The (11-20) surface of CsCdTlCl6 [P312] (10.2 Å film) was studied in HSE06, where its calculated bandgap energy equals 3.4 eV. Ca2Rh4NiB4 [Fmmm] was studied in r2SCAN, where its N(E) within ~0.4 eV of EF equals 0.171 states/eV per atom. A freestanding sheet of CoC4N2H8O4 [C2/m] (1-layer slab) was studied in r²SCAN+D3(BJ), where its formation energy equals -0.6 eV per atom. Within PBEsol, a neutral silicon-on-copper antisite defect (SiCu) (12-fold site) in ScCu6Si2 [P4/mmm] (36-atom supercell) is found to have a N(E) within ~0.4 eV of EF of 0.328 states/eV per atom. Sr2Pd2Ga [Fdd2] was studied in HSE06, where its calculated bandgap energy equals 0.0 eV. Within PBEsol, a (110)-oriented MnP-type ZrTe surface (8.3 Å thick film) is found to have a WF of 3.9 eV. A (0001) film of Co3Zn2Ge2 (about 13 Å thick (on the ordered crystal's own axes), with Hg for the outermost Zn) was studied in LDA, where its WF equals 4.8 eV. Within HSE06, the (100) surface of RbKSb2S4 [C2] (7.6 Å film) is found to have an electron affinity of 2.0 eV.